Calculated properties

Fm-3m HfO2(110) on Fm-3m RbI(100) by r2SCAN+rVV10 with HSE06 band edges → VBO (HfO₂ − RbI) -1.03 eV, CBO (HfO₂ − RbI) -0.20 eV